GGA-PBEsol run on MnNiCl4, In incorporated on the Mn sublattice in a sheet, 25% In finished: net μ_spin per cell = 22 μ_B, largest local spin magnetic moment μ_spin = 4.279 μ_B